DFT results

| compound | space group | system | functional | remark | result |
|---|---|---|---|---|---|
| CaAgBi | P63/mmc, No. 194 | structure optimized with r2SCAN | DFT-PBEsol | without dispersion, so weakly bound layers or chains may lie too far apart; its Fermi surface is small, so slight doping could change this greatly | ρλ along the a axis at constant λ 115 ×10⁻¹⁶ Ω m²; ρ₀λ product along c (constant mean free path approximation) 401 ×10⁻¹⁶ Ω m²; resistivity scaling figure of merit ρλ (constant-λ approximation, from orientation-averaged σ) 151 ×10⁻¹⁶ Ω m² |
| delta-Pd2Al3 | P-3m1 | r2SCAN structure | HSE06 + Boltzmann transport with a constant mean free path | the same calculation in r2SCAN missed its lab check | apparent carrier density 1/(e·abs(⟨RH⟩)) at 295 K 2.72 ×10²² cm⁻³; μ_Hall/ℓ (T = 295 K, MFP ℓ in nm) 1.60 cm² V⁻¹ s⁻¹ |
| a-HfO2 with an OH site density of 6.7 sites/nm² | - | reaction Hf(NMe2)4 → HfC8H24N4(H)* (in which the surface's O-H bond parts, with what it took from the surface in brackets; Hf(NMe2)4 = tetrakis(dimethylamido)hafnium) at a full inhibitor layer of methoxytrimethylsilane (bound by SiMe3(OMe) + H* → SiC3H9* + CH4O; 2.5 per nm²), less one molecule per cell,, slab cell with a surface area of 1.19 nm² | ωB97M-V//r2SCAN+rVV10 | not checked against measurements; from a constrained structure, not a true saddle; one patch of a glass that a learned potential made | saddle-point energy relative to the isolated reactants -0.92 eV; activation barrier from the adsorbed state 0.21 eV; increase in TS energy caused by the inhibitor, relative to the uninhibited surface, each at its best site 1.72 eV |
| surface-fluorinated β-Ga2O3(010), 11.6 F nm⁻² | - | reaction Ga* + 3 F* + SiI4(g) → Ga vacancy + GaF2I(g) + SiFI3(g) at a top Ga atom (originally bonded to 3 F and 2 O), A = 1.37 nm² per surface cell | rev-vdW-DF2//r2SCAN+rVV10 | r2SCAN+rVV10 missed its lab check on which materials etch; the surface is metastable, as it has a lower form | overall reaction energy per removed atom 2.85 eV |
| gas-phase ion-pair formation e⁻ + InCl2(OMe) → InCl2⁻ + OCH3⁺ (rearranged) + e⁻ | - | - | r2SCAN-D4//ωB97X-D3(BJ) | not checked against measurements | Eth (thermochemical, 0 K) 6.87 eV |
| gas-phase reaction AlH3 + NH3 → AlH2(NH2) + H2 | - | - | r2SCAN-D4//PBE0-D3(BJ) | not checked against measurements | enthalpy change of the reaction at 298 K -95.9 kJ mol⁻¹ |
| bare Pt(111) surface | - | reaction MoCl5 → MoCl4* + Cl*, slab cell with a surface area of 1.07 nm² | r2SCAN+rVV10 | this method missed its lab check on barriers; its electronic state is in doubt | saddle-point energy relative to the isolated reactants -3.11 eV |
| zinc blende ZnO with Ca on 8.33% of the cation sites | - | stress-free, one quasi-random Zn44Ca4O48 cell | HSE06 on r2SCAN+rVV10 geometries | not checked against measurements | valence band offset relative to the wurtzite phase (anion-aligned) 0.04 eV; ΔEc relative to wurtzite (anion-aligned) -0.10 eV |
| reaction Ti(cyclo[CCHCHCHCH])Cl3* → TiCl3* + cyclo[CCHCHCHCH]* on Si-terminated TiSi(210) (axes b < c < a) | - | - | harmonic transition-state theory on rev-vdW-DF2 | this method missed its lab check on barriers; a bond is so stretched that an adsorbate may be little more than its pieces | log10 of the forward rate coefficient in s⁻¹ at 200 °C 10.9; log10 of the forward rate coefficient in s⁻¹ at 300 °C 11.3; log10 of the forward rate coefficient in s⁻¹ at 400 °C 11.5 |
| the gas-phase reaction In(OSiMe3)3 → In(OSiMe3)2 + OSiMe3 | - | - | ωB97M(2)//PBE0-D3(BJ) | not checked against measurements | bond dissociation energy at 298 K (as an enthalpy) 376.1 kJ mol⁻¹ |
| hydroxylated m-ZrO2(-111) slab with 4.5 bridge-bonded OH per nm² of surface | - | N atom (in C11H24HfN3; bonded to 2 C and Hf; N-C 1.44 to 1.45 Å, N-Hf 2.04 Å) of reacted HfCp(NMe2)3 (turned into C11H24HfN3 (with H from the slab, on O)), at a coverage of 0.75/nm² | r2SCAN+rVV10 | other products may be lower | perpendicular height above the outermost heavy atom of the adsorbate-free substrate 3.1 Å |
| isolated neutral C–Zr atom pair | - | lowest-energy electronic solution found, vs. two non-interacting atoms | scalar-relativistic Hartree-Fock | not checked against measurements | interaction potential at an internuclear distance of 0.4 Å 986.0 eV; interaction potential at an internuclear distance of 0.45 Å 714.4 eV; interaction potential at an internuclear distance of 0.5 Å 531.1 eV; interaction potential at an internuclear distance of 0.6 Å 310.2 eV; interaction potential at an internuclear distance of 0.7 Å 185.7 eV; interaction potential at an internuclear distance of 0.8 Å 110.1 eV |
| amorphous In-Ga-Zn oxide (In:Ga:Zn = 1:3:6) | - | O atom (bonded to 1 Ga and 3 Zn; 3.16 Å from the defect) at an O vacancy holding two H (charge +2; as one H on metal and a hydroxyl; the missing O was bonded to 1 Ga and 3 Zn; nearest metals Ga at 1.8 Å, Zn at 2.1 Å, Zn at 2.3 Å, Zn at 2.8 Å and Zn at 3.3 Å) | DFT-r2SCAN | such values missed their lab check; a learned potential made the glass; the structure isn't a minimum in HSE06 | ¹⁷O quadrupolar coupling constant C_Q 3.65 MHz; electric field gradient asymmetry parameter 0.10 |
| a-Al2O3 with an OH site density of 7.2 sites/nm² | - | 1,3-dimethylimidazol-2-ylidene adsorbed, slab cell with a surface area of 1.11 nm² | optB88-vdW//r2SCAN+rVV10 | not checked against measurements; one patch of a glass that a learned potential made; the slab has a lower form | adsorption energy for molecular (undissociated) adsorption, negative if favourable -1.99 eV |
| free film of brookite (Pbca) TiO2 | - | with water at a chemical potential of -1.5 eV from a free molecule's energy at 0 K, from bulk and surface energies alone | one-shot HSE06 on r2SCAN+rVV10 orbitals and geometries | the same calculation in r2SCAN+rVV10 missed its lab check; probably wrong, as the bulk phases come out in the wrong order | thickness above which it is more stable than the rutile (P42/mnm) phase (at that phase's density) 2.5 nm |
| the aqueous cleavage of the Si-O bond of SiF3-OSi(OH)3 (a cluster model of SiO2) by water | - | 3 further explicit waters, in pure water, associative path | LC-ωPBE-D3(BJ)/SMD//B3LYP-D4 | this method missed its lab check; the change with temperature is unreliable | base-10 logarithm of the per-bond Eyring rate (s⁻¹) in neat water at 80 °C 6.9; base-10 logarithm of the per-bond Eyring rate (s⁻¹) in neat water at 160 °C 6.3 |